Calculated properties

Calculations on Sc3AsSe3Te3 in R3m with BEEF-vdW yield a ΔH$_{f}$ of -1.1 eV atom⁻¹.
Calculations on chalcopyrite CdSiAs$_{2}$ with DFT (PBEsol) yield a ΔH$_{f}$ of -0.1 eV atom⁻¹. Measurements on CdSiAs2 (I-42d) find a formation enthalpy of -74.5 kJ/mol.
Calculations on NiPtGeO6 in Cm with r2SCAN+rVV10 yield a ΔH$_{f}$ of -1.1 eV atom⁻¹.
With SevenNet-0 (machine-learned potential), we obtain for Co2FePb in Fm-3m a ΔH$_{f}$ of 0.3 eV atom⁻¹.
With DFT (r2SCAN), we obtain for trigonal LaYCN$_{2}$O$_{2}$ in P3m1, no. 156 a ΔH$_{f}$ of -2.4 eV atom⁻¹.
With N12, we obtain for monoclinic In$_{4}$NP$_{2}$As in Cm, no. 8 a ΔH$_{f}$ of 0.0 eV atom⁻¹.
With hybrid DFT (HSE06), we obtain for ZnTe (remark: doubtful: it includes the strain energy of another functional's geometry) a ΔH$_{f}$ of -0.6 eV atom⁻¹. Experimentally, it has a formation enthalpy of -28.1 kcal/mol (298 K).
With vdW-DF-cx, we obtain for tetragonal HfTiAu in P4/nmm, no. 129 (remark: doubtful: it includes the strain energy of another functional's geometry) a ΔH$_{f}$ of -0.4 eV atom⁻¹.
With PET-OMat-S (machine-learned potential), we obtain for orthorhombic MgPb$_{2}$S$_{3}$ in Immm, no. 71 a ΔH$_{f}$ of -0.8 eV atom⁻¹.
With PET-MAD-S 1.6 (machine-learned potential), we obtain for trigonal Li$_{2}$ZrF$_{6}$ a ΔH$_{f}$ of -3.7 eV atom⁻¹.
Calculations on tetragonal Nb$_{2}$Ta$_{2}$GeSi in P4mm, no. 99 with DFT (PBEsol) yield a ΔH$_{f}$ of -0.4 eV atom⁻¹.
Calculations on Cd8S6SeTe in R3m with PET-OMat-S (machine-learned potential) yield a ΔH$_{f}$ of -0.6 eV atom⁻¹.